At the LAK on r²SCAN geometries level, an In atom (neighbours O at 2.05, 2.10, 2.13, 2.13 and 2.25 Å; nearest metal Ga at 2.86 Å; 2.65 Å from the defect) at interstitial H (charge +1; as a hydroxyl; nearest metals In at 2.5 Å, In at 2.6 Å, In at 2.7 Å, Zn at 2.9 Å and Ga at 3.2 Å) in low-density a-InGaZnO4 (ρ = 4.75 g/cm³) (remark: such values missed their lab check, which had only other elements; a learned potential made the glass) shows a ¹¹⁵In NMR quadrupolar coupling parameter C_Q of 307 MHz and a quadrupolar asymmetry of 0.38.